First-principles data

Y5Ge3 (space group P63/mcm), (10-12) surface by r²SCAN+rVV10 -> work function φ 3.48 eV
Re2Si3 (rhenium silicide) (space group #139), (001) slab by r²SCAN -> work function φ 4.70 eV
MgTi4N5 (magnesium titanium nitride) (space group #71), (010) slab by r²SCAN -> work function φ 2.75 eV
Hf3GaSi2 (hafnium gallium silicide) (space group #63), (010) slab by r²SCAN -> work function φ 4.61 eV